Simulation summary

AsNO (space group I212121) was studied in PBEsol+D3, where its average volume per atom equals 14.3 A^3/atom.

Within r2SCAN, BaCaSe2 (space group P6_3/mmc) (lattice parameters set to BaCaS2 values) is found to have a frequency of the lowest Γ-point optical mode (negative values denote imaginary frequencies) of 65.50 cm^-1, a ⟨ε∞⟩ of 5.365, a direction-averaged n(0) of 2.316 and a birefringence (ne − no) of 0.116.

Within HSE06, Re2GaC (space group R3m) is found to have a frequency of the lowest Γ-point optical mode (negative values denote imaginary frequencies) of -140.2 cm^-1.

Within r²SCAN+rVV10+SOC, Mg2Zn3S4Te (space group R3m) (+1.5% biaxial strain in the (0001) plane) is found to have an E_strained − E_unstrained of 3.737 meV atom⁻¹ and a mean in-plane normal stress in the tension-positive convention of 1.743 GPa.

Within r²SCAN+D3(BJ)-ATM, Cs2PdTe2 (space group Immm) is found to have an average volume per atom of 38.2 A^3/atom.

Within r2SCAN, Sr2TiRuO6 (space group I4/m) (5 GPa) is found to have a cell parameter a of 5.479 Å, a unit-cell parameter c of 7.794 Å, a density of 5.964 g/cm^3, an average nearest-neighbor distance of 2.075 Å, a shortest Ti–X distance (X in the first shell) of 1.933 Å and a maximum distance from Ti to its first-shell neighbors of 1.937 Å.

MoAs2 (space group C2/m) (+6.75% shear strain between [001] and [010]) was studied in r2SCAN, where its frequency of the lowest Γ-point optical mode (negative values denote imaginary frequencies) equals 120.0 cm^-1.

Within r2SCAN, WAlS4 (space group Cmmm) ([100], [001] shear strain component = +5.4%) is found to have a near-Fermi-level density of states (DOS, window half-width ≈ 0.2 eV) of 0.577 states/eV per atom, an E_strained − E_unstrained of 11.87 meV atom⁻¹ and a shear stress of 3.680 GPa.

Within rVV10+SOC, Ge2SSeTe2 (space group P3m1) is found to have a near-Fermi-level density of states (DOS, window half-width ≈ 0.2 eV) of 0.699 states/eV per atom.

La2CdO2 (space group I4/mmm) was studied in PET-OMat-S (machine-learned potential), where its elastic stiffness constant C44 equals 21.39 GPa, its polycrystalline Poisson's ratio ν (Hill average) equals 0.258, its vL (polycrystal) equals 3.721 km s⁻¹, its transverse acoustic velocity vT in polycrystalline form equals 2.125 km s⁻¹ and its Debye temperature from elastic wave velocities equals 247.0 K.

YCo2SiAs (space group I4mm) (lattice parameters set to YCo2SiP values) was studied in r²SCAN+rVV10, where its net magnetic moment μ equals 0.26 μ_B/atom.

Within PET-MAD-S 1.6+D3(BJ) (machine-learned potential), SrMoSe4 (space group I41/a) is found to have an average volume per atom of 28.7 A^3/atom.

Within PET-MAD-S 1.6 (machine-learned potential), Ga2PSb (space group R3m) (-1.2% uniaxial deformation along [0001]) is found to have an E_strained − E_unstrained of 1.310 meV atom⁻¹ and a uniaxial tensile stress (negative in compression) of -1.429 GPa.

YZrAs2 (space group R-3m) was studied in r2SCAN (remark: without LO-TO splitting), where its highest Γ-point phonon frequency equals 233 cm^-1.

Within SevenNet-0 (machine-learned potential), Sn2AsS (space group R-3m) is found to have a frequency of the lowest Γ-point optical mode (negative values denote imaginary frequencies) of -86.09 cm^-1.

Within HISS, ScCo3B (space group Pm-3m) (remark: doubtful) is found to have a frequency of the lowest Γ-point optical mode (negative values denote imaginary frequencies) of 114.2 cm^-1.